{"compound": "Ge dangling bond back-bonded to three Ge atoms near the GeO₂/Ge(001) interface", "system": "1.5 Å into the Ge from interface 2, total charge 0, reaction: Ge• + NH3 → Ge-NH2 + H", "method": "RPBE + transition-state theory with a kT/h prefactor", "remark": "one path at one site in one model; the bonds that change differ from those named; the released atom ends up bonded, not free; an end point may not be fully relaxed; may include a change elsewhere in the stack; not checked against measurements", "log10 k_−1 (k_−1 in s⁻¹, reverse step, ZPE-corrected) at 125 °C": 2.4, "log10 k_−1 (k_−1 in s⁻¹, reverse step, ZPE-corrected) at 400 °C": 6.9}
{"compound": "•Si≡SiO2 dangling-bond center close to the interface between SiO₂ and (110)-oriented Si₀.₇₅Ge₀.₂₅ biaxially strained to Si", "system": "1.4 Å into the amorphous SiO2 from interface 1, total charge 0, reaction: Si-F + H2O → Si-OH + HF", "method": "HISS + transition-state theory with a kT/h prefactor", "remark": "one path at one site in one model; an end point may not be fully relaxed; not checked against measurements", "log10 k_−1 (k_−1 in s⁻¹, reverse step, ZPE-corrected) at 125 °C": 0.5, "log10 k_−1 (k_−1 in s⁻¹, reverse step, ZPE-corrected) at 400 °C": 5.8}
{"compound": "•Si≡C3 defect near the SiO₂/4H-SiC(11-20) interface", "system": "0.8 Å into the 4H-SiC from interface 2, total charge -1, reaction: Si-H → H in one of that atom's back bonds", "method": "HSE06 + transition-state theory with a kT/h prefactor", "remark": "one path at one site in one model; this method missed its lab check", "log10 k_−1 (k_−1 in s⁻¹, reverse step, ZPE-corrected) at 125 °C": 10.9, "log10 k_−1 (k_−1 in s⁻¹, reverse step, ZPE-corrected) at 400 °C": 12.0}
{"compound": "O vacancy near the Al₂O₃/As-terminated In₀.₅Ga₀.₅As(001) interface", "system": "1.8 Å into the amorphous Al2O3 from interface 1, the upper As-terminated (001) face of In0.5Ga0.5As against Al2O3, total charge +2, reaction: H in the O vacancy + H on a nearby anion → the vacancy + H2", "method": "HSE06 + transition-state theory with a kT/h prefactor", "remark": "one path at one site in one model; the H2 is bound to the site; not checked against measurements", "log10 k_−1 (k_−1 in s⁻¹, reverse step, ZPE-corrected) at 125 °C": 8.7, "log10 k_−1 (k_−1 in s⁻¹, reverse step, ZPE-corrected) at 400 °C": 10.7}